First-principles data

Task: estimate the RPBE//r2SCAN+rVV10 result for the reaction Hf(CH3COO)2* + F* + CH3COOH(g) → Hf(CH3COO)3* + HF(g) at a top Hf atom (originally bonded to 6 F; already out on the surface, 6.3 Å from its lattice site) on fluorine-terminated m-HfO2(-111) with a F surface density of 18.3 nm⁻² (1.31 nm² cell of a rebuilt version of the surface) (remark: not checked against measurements; includes a rearrangement of the surface; the last uptake includes an O atom's return to its site; the surface has many rebuilt forms, and lower ones may exist; the surface is metastable, as it has a lower form).
Answer: reaction energy ΔE for taking up the ligand 0.30 eV

Task: estimate the PBEsol on rescaled r2SCAN geometries result for B bound to the Si vacancy in TiSi2 (space group Cmcm) (lowest-energy Si site, B coordinated by 2 Si and 6 Ti, vacancy formation energy included, B from B2H6 with H2 released, Si referenced to the pure element) (remark: not checked against measurements).
Answer: solution energy without ZPE correction 0.62 eV and solution energy E_sol with r²SCAN ZPE 0.27 eV

Task: estimate the LAK on r2SCAN geometries result for a Zn atom (bonded to 4 O; 3.90 Å from the defect) at an O vacancy (charge 0; the missing O was bonded to 1 In and 2 Zn; nearest metals Zn at 1.6 Å, Zn at 1.6 Å, In at 1.9 Å, Zn at 3.3 Å and Zn at 3.4 Å) in a-In-Zn-O (cation ratio In:Zn = 1:2) (remark: such values missed their lab check; a learned potential made the glass).
Answer: ⁶⁷Zn quadrupole coupling C_Q (eQV_zz/h) -6.8 MHz

Q: What does HSE06 give for Gd on Ga's site in Ga7AlAs8 (space group F-43m) (an ordered alloy, on the 24g site with 4 As neighbours at a mean 2.46 Å)?
A: The nearest-neighbour Gd–As distance, charge state 0 is 2.73 Å and the off-centre displacement of the Gd atom at charge 0 is 0.17 Å.

Q: What does rev-vdW-DF2 give for the reaction Hf(CH3O)(MeCp)2* → Hf(CH3O)(MeCp)* + (MeCp)* on Hf/N-terminated HfN(100) (remark: this method missed its lab check; only an estimate, as no saddle converged)?
A: The ETS − EIS, with the adsorbed reactant as initial state is 0.23 eV.

Q: What does r2SCAN ΔSCF on r2SCAN+rVV10 geometries give for an O atom (in C5MoO5; bonded to C, and to Co of the surface; one of 2 alike) of the adsorbed product of the step Mo(CO)6 → Mo(CO)5* + CO* on bare Co(0001) slab (at a coverage of 1.19/nm²) (remark: not checked against measurements; the product may have lower forms)?
A: The O 1s XPS chemical shift (work function of the adsorbate-free surface added) from O bound to C in gas-phase molybdenum hexacarbonyl is -3.83 eV, the initial-state part of the O 1s shift (relative to O bonded to C in gaseous hexacarbonylmolybdenum, after adding the adsorbate-free surface's work function) is -0.76 eV and the final-state (screening) part of the O 1s shift (relative to O bonded to C in gaseous hexacarbonylmolybdenum, after adding the adsorbate-free surface's work function) is -3.07 eV.

Task: estimate the HSE06 result for an O vacancy with added N near the interface of monoclinic HfO2(001) on amorphous SiO2 (1.5 Å into the monoclinic HfO2 from interface 1) (remark: one site in one model; a lower state of another sort isn't counted; not checked against measurements).
Answer: passivation reaction energy (negative if exothermic) exchanging atoms with N2 molecules (Fermi level at mid-gap of monoclinic HfO2) -0.52 eV and passivation reaction energy (negative if exothermic) from NH3, releasing 3/2 H2 (Fermi level at mid-gap of monoclinic HfO2) 0.60 eV

Q: What does ωB97X-D3(BJ) give for the protonolysis reaction Al(CH3)(NH2)Cl(g) + NH3(g) → Al(NH2)2Cl(g) + CH4(g)?
A: The length of the newly formed Al–N bond in the first product is 1.76 Å, the BO_Mayer(Al–N) of the new bond in product 1 is 1.23, the Hirshfeld atomic charge of aluminum in product 1 is 0.58 e, the length of the new hydrogen–carbon bond in the second reaction product is 1.10 Å and the Mayer's bond order for the new hydrogen-carbon bond in the second-listed product is 1.00.

Task: estimate the PBE0-D3(BJ)/SMD//B3LYP-D4 result for the aqueous Ge–Si oxidation reaction between H2O2 and the Ge(SiH3)2(OH)–SiH3 molecular cluster model of SiGe (3 further explicit waters, etchant at 1 mol/L, a second alternative to the lowest path found, multistep oxidation) (remark: this method missed its lab check; ωB97M-V's barriers for Ge and SiGe are far above those from measured etch rates).
Answer: maximum Gibbs energy rise from the reactants or any minimum to a later transition state at 25 °C 85.6 kJ/mol

Q: What does ωB97M-V/SMD//B3LYP-D4 give for the first intermediate in the aqueous cleavage of the Si-N bond of SiCl(OH)2-NHSiH3 (a cluster model of nitride with leftover Cl) by OH⁻ with N(CH3)4⁺ (3 further explicit waters, etchant at 1 mol/L, its parts already together, associative path; at this point: adduct)?
A: The Si–N(leaving group) Wiberg bond index is 0.77, the IAO atomic charge at the Si centre is 1.76 e and the net atomic charge of the leaving N from IAO population analysis is -1.18 e.

Q: What does RPBE on r2SCAN geometries give for an extra Zr atom in amorphous Zr41Si11N48 (relaxed from the largest voids, mean over sites) (remark: not checked against measurements; a learned potential made the glass; the glass settled further at some sites)?
A: The insertion energy relative to bulk Zr is -0.37 eV.

Task: estimate the r2SCAN result for an O atom (bonded to 1 Ga and 3 Zn; 3.64 Å from the defect) at interstitial H (charge +1; as a hydroxyl; nearest metals Zn at 2.4 Å, Ga at 2.5 Å, Zn at 2.6 Å, Ga at 2.6 Å and Zn at 2.8 Å) in a-Ga-Zn-O (cation ratio Ga:Zn = 1:5) (remark: such values missed their lab check; a learned potential made the glass).
Answer: NQCC C_Q for ¹⁷O 3.75 MHz and asymmetry parameter η of the electric field gradient tensor 0.32

Task: estimate the PBE0-D3(BJ)//ωB97X-D3(BJ) result for gaseous Mo(OC6H5)(N(CH3)2)3.
Answer: relative energy of the triplet state (singlet taken as zero) 18.3 kJ/mol

Task: estimate the r2SCAN result for an In atom (bonded to 5 O; to 6 O without the defect; 2.33 Å from the defect) at an O vacancy (charge 0; the missing O was bonded to 1 In and 2 Ga; nearest metals Ga at 1.6 Å, Ga at 1.6 Å, In at 2.3 Å, Ga at 3.5 Å and Ga at 3.8 Å) in amorphous indium gallium zinc oxide with an atomic ratio of In:Ga:Zn = 2:3:1 (remark: such values missed their lab check, which had only other elements; a learned potential made the glass; the sign means little, as η is near 1).
Answer: QCC C_Q for In-115 147 MHz and asymmetry parameter η of the electric field gradient tensor 0.93

Task: estimate the r2SCAN result for an Au-for-Ti substitution in rutile TiO2 (total magnetic moment 0 μB for q = -1 and 1 μB for q = -2) (remark: depends on the cell's size; the host also self-traps holes; a lower state was found; such barriers missed their lab check, and real ones can be far lower).
Answer: classical h⁺ capture barrier (CCD curve crossing, q_initial = -2) 0.16 eV and Marcus-theory energy barrier to hole capture, initial charge -2 0.21 eV

Task: estimate the r2SCAN result for an interstitial Pt atom in LiNbO3-type LiTaO3 (remark: the guest may have taken a host atom's site).
Answer: Bader charge of the Pt atom in charge state +6 1.92 e, Bader charge of the Pt atom in charge state +5 1.79 e, Bader charge of the Pt atom in charge state +4 1.60 e and Bader charge of the Pt atom in charge state +2 0.90 e

Q: What does DLPNO-CCSD(T)/CBS//B3LYP-D4 plus ωB97M-V/SMD solvation give for aqueous Si–Si hydrolysis of the silicon model cluster Si(SiH3)(OH)2–SiH3 (1 further explicit water, in pure water, an alternative to the lowest path found, direct path with no adduct) (remark: this method missed its lab check)?
A: The maximum Gibbs energy rise from the reactants or any minimum to a later transition state at 25 °C is 131.0 kJ/mol.

Q: What does PBEsol on HSE06 geometries give for a La-for-Zr substitution in zircon-type ZrSiO4 (charge 0, spin 1/2, about C1 symmetry, nucleus: Si with 4 O at 1.61 to 1.66 Å, 2.86 Å from the atom with the most spin) (remark: the defect's images may have set the spin's place)?
A: The local spin population from Voronoi analysis is -0.002 electrons.

Task: estimate the HSE06 result for interstitial N in bixbyite In2O3 (space group Ia-3) (net spin 2 μB at charge +1 and 1 μB at charge 0) (remark: the host also self-traps holes; from an extrapolated curve; such barriers missed their lab check, and real ones can be far lower).
Answer: Marcus-theory energy barrier to hole capture, initial charge 0 0.21 eV

Task: estimate the rev-vdW-DF2 result for RuCl4 on Cl-precovered (6.2 Cl/nm²) Ru/Si-terminated CsCl-type RuSi(110) (cell cross-section 0.97 nm^2) (remark: the surface itself rearranges; the layer rearranges into a higher form than its reference, and a lower one may exist; an adsorbed state may be short-lived; the search may have missed a lower arrangement of the layer).
Answer: Bader charge on the adsorbate (net) -1.28 e, work function change upon adsorption, ΔΦ 0.22 eV and highest harmonic vibrational frequency of the adsorbate 335 cm⁻¹

Task: estimate the transition-state theory on PBEsol with r2SCAN+rVV10's prefactor result for Ni_1 on Au(100) (remark: the same calculation in r2SCAN+rVV10 missed its lab check on barriers; the prefactor is assumed, and may be tenfold off).
Answer: rate per path of the adatom exchange mechanism with a surface-layer atom at 25 °C 2.8e+08 s⁻¹, rate per path of the adatom exchange mechanism with a surface-layer atom at 100 °C 2e+09 s⁻¹, rate per path of the adatom exchange mechanism with a surface-layer atom at 250 °C 1.8e+10 s⁻¹ and rate per path of the adatom exchange mechanism with a surface-layer atom at 400 °C 6.2e+10 s⁻¹

Task: estimate the transition-state theory on HSE06-D3(BJ)//r2SCAN+rVV10 result for the reaction N-H* + SiHMe3 → N-SiMe3* + H2 (first ligand exchange) on (0001)-oriented beta-Si3N4 with surface concentrations of 6.0 NH2/nm2 and 6.0 NH/nm2 (slab area 1.50 nm² per cell) (remark: r2SCAN+rVV10 missed its lab check on barriers).
Answer: decadic logarithm of the rate of passage over the barrier (s⁻¹ per empty site) starting from gas at 1 Torr and 100 °C -17.1, decadic logarithm of the rate of passage over the barrier (s⁻¹ per empty site) starting from gas at 1 Torr and 200 °C -13.5, decadic logarithm of the rate of passage over the barrier (s⁻¹ per empty site) starting from gas at 1 Torr and 300 °C -11.1, decadic logarithm of the rate of passage over the barrier (s⁻¹ per empty site) starting from gas at 1 Torr and 400 °C -9.4, log10 k for the surface reaction of the adsorbed reactant (k in s⁻¹, 100 °C) -10.5 and log10 k for the surface reaction of the adsorbed reactant (k in s⁻¹, 200 °C) -5.9

Q: What does PBEsol ΔSCF on r2SCAN+rVV10 geometries give for a surface O atom (bonded to 3 Hf; 2.7 Å below the adsorbate-free surface's top heavy atom) beside intact adsorbed SiMe3(NMe2) on bare, unpassivated (001) surface of the monoclinic polymorph of HfO2 (at a coverage of 0.95/nm²) (remark: its lab check passed, but had no case like this; the surface is metastable, as it has a lower form; a bond of the surface opens)?
A: The O 1s binding energy (referenced to the vacuum level of the adsorbate-free surface, calibrated to one measured line) is 535.85 eV and the O 1s binding energy shift relative to the substrate peak is -0.33 eV.

Task: estimate the PBE0-D3(BJ)//ωB97X-D3(BJ) result for gaseous BMe2(CH2Ph) (name: (benzyl)dimethylborane) (remark: not checked against measurements; the ion is at best metastable).
Answer: adiabatic electron affinity (AEA) for forming the rearranged anion -0.32 eV and vertical detachment energy of the isomerized anion 0.60 eV

Task: estimate the RPBE on rescaled r2SCAN geometries result for a freestanding 0.64 nm thick membrane with (11-20) surface orientation, made of Al3Ir (space group P6_3/mmc) (conduction along [0001] at 300 K, 3 atomic planes thick) (remark: not checked against measurements).
Answer: ballistic conductance per unit width G/W 3.57 G₀/nm, area-normalized ballistic conductance 0.427 ×10¹⁵ S/m², ballistic conductance per unit area relative to bulk 1.13 and bulk-normalized conductivity (CRTA, same τ as bulk) 0.987

Task: estimate the r2SCAN+rVV10 result for a C atom (in C5MoO5; bonded to O and Mo; one of 2 alike) of reacted Mo(CO)6 (split into C5MoO5 (on Ni) and CO (on Ni)) on bare Ni(111) slab (at a coverage of 1.20/nm²) (remark: other products may be lower).
Answer: d_C-O 1.14 Å, d_C-Mo 2.03 Å and height along the surface normal, measured from the adsorbate-free slab's topmost heavy atom 3.9 Å

Task: estimate the HSE06 on r2SCAN geometries result for Mg on Si's site at the Si core of the 90° Shockley partial in SiC (space group F-43m) (Burgers vector 1/6⟨112⟩, line along ⟨110⟩, glide plane (111), core structure: glide set, with the double-period reconstruction, one defect per 12.3 Å of line) (remark: not checked against measurements).
Answer: bulk defect level (0/-1) above Ev 0.80 eV and bulk defect level (-1/-2) above Ev 1.29 eV

Task: estimate the ωB97M-V//ωB97X-D3(BJ) result for the metathesis reaction MoOF4 + BCl3 → MoOClF3 + BCl2F in the gas phase (remark: not checked against measurements).
Answer: ΔHTS (298 K, singlet, step 1 of 2, vs. separated reactants) 0.2 kJ/mol

Task: estimate the rev-vdW-DF2//r2SCAN+rVV10 result for SiH(NMe2)3 adsorbed on bare wurtzite ZnO(10-10) (0.75 intact molecules per nm²) (remark: not checked against measurements; partly dissociated, with a bond stretched by over 18%; at best metastable, as a reacted form is lower in r2SCAN+rVV10).
Answer: energy of adsorption, negative when adsorption is favorable -2.03 eV

Task: estimate the rev-vdW-DF2 result for decomposition of adsorbed SiH3OCH(CH3)2 to adsorbed CH3CH(CH3)O and adsorbed SiH3 on Si/Ti-terminated Ti5Si3(0001) (remark: this method missed its lab check; the program warned about an electronic state; the barrier may be too low, as DFT didn't follow the whole path; it probably has a faster way to split).
Answer: ETS − EIS, with the adsorbed reactant as initial state 0.29 eV and energy of the activated complex relative to the reactant in the gas phase -2.68 eV

Q: What does HSE06 on r2SCAN geometries give for an In atom (bonded to 6 O; 3.67 Å from the defect) at an O vacancy (charge +2; the missing O was bonded to 1 In and 2 Zn; nearest metals Zn at 2.0 Å, Zn at 2.1 Å, In at 2.3 Å, Zn at 3.2 Å and In at 3.6 Å) in a-In-Zn-O (cation ratio In:Zn = 5:1) (remark: such values missed their lab check, which had only other elements; a learned potential made the glass)?
A: The QCC C_Q for In-115 is 226 MHz.

Task: estimate the HSE06 on r2SCAN+rVV10 geometries result for polar orthorhombic (Pca21) ZrO2 with Nd on 6.25% of the cation sites and compensating vacancies on 1.56% of the O sites (on a (111) polar-phase template at 0% epitaxial strain, in its own energetically favored orientation, one Zr30Nd2O63 quasirandom configuration) (remark: not checked against measurements; 4f levels left out).
Answer: calculated band gap (counting any defect levels) 4.82 eV